DFT results

Formula & Space group & System & expt. & Theory & Remark & Result \\
\hline
VMo4 & #12 & (1 0 0) surface plane, thickness t = 18.9 Å & - & PBEsol & - & density of states within about 0.2 eV of the Fermi level 0.686 states/eV per atom \\
HfNb2Si2 & #127 & (1 0 0) surface plane, thickness t = 13.6 Å & - & PBEsol & - & surface energy 2.86 J/m2 \\
HfTiTaPd & #99 & (1 1 0) surface plane, thickness t = 11.4 Å & - & LDA & - & density of states within about 0.2 eV of the Fermi level 1.181 states/eV per atom \\
Zn6S4SeTe & #8 & V_Zn^× (site 2 of 6), simulation box of 36 atoms & - & PBEsol & doubtful & calculated widest gap near the Fermi level 0.661 eV \\
LiYCu2P2 & #164 & (10-10) surface plane, thickness t = 13.6 Å & - & r²SCAN & - & density of states within about 0.2 eV of the Fermi level 0.086 states/eV per atom \\
anti-NiAs-type rhodium monoboride & - & - & a = 3.309, c = 4.224 Å (hexagonal) & r²SCAN & - & lattice constant a 3.364 Å; lattice constant c 4.131 Å; density 9.328 g/cm³; mean distance to the nearest neighbour 2.133 Å; shortest distance between two atoms 2.065 Å \\
TaMn2Ge & #225 & (1 1 0) surface plane, thickness t = 10.4 Å & - & CHGNet 0.3.0 (machine-learned potential) & - & surface energy 1.15 J/m2 \\
gold & #12 & Pd_Au (site 2 of 2), 1 in every 27 substituted & - & PBEsol & doubtful & density of states within about 0.4 eV of the Fermi level 0.259 states/eV per atom \\
MoIr3O8 & #148 & V_O^× (next to 2 Ir and 1 Mo), relative to the pure elements, supercell of 24 atoms & - & revTPSS & doubtful: it includes the strain energy of another functional's geometry & formation energy 3.90 eV \\
CuSbS2 & C2/c & (110) surface, 4.9 Å film & CuSbS2 (Pnma): electron affinity = 3.43 eV (XPS) & HSE06 & doubtful: this k-mesh is coarse for a metal & electron affinity 4.17 eV \\
AgPbSeF & #129 & (1 0 0) surface plane, thickness t = 12.3 Å & - & HISS & - & ionization potential 5.48 eV \\
Y2Pd6B & #166 & (10-11) surface plane, thickness t = 9.7 Å & - & LDA & doubtful & density of states within about 0.2 eV of the Fermi level 0.313 states/eV per atom \\
zinc-blende beryllium selenide & - & C_Se, 1 in every 27 substituted & - & LDA & - & largest spin moment on one atom 0.000 μB \\
MgPt8 & #139 & (1 1 0) surface plane, thickness t = 5.9 Å & - & r²SCAN & - & surface energy 2.01 J/m2 \\
HfTiAg10 & #139 & - & - & SevenNet-0 (machine-learned potential) & - & transverse speed of sound in a polycrystal 1.292 km/s; elastic Debye temperature 165.8 K \\
MgPd2 & #62 & (1 0 0) surface plane, thickness t = 10.9 Å & - & HSE06 & - & calculated band gap 0.00 eV \\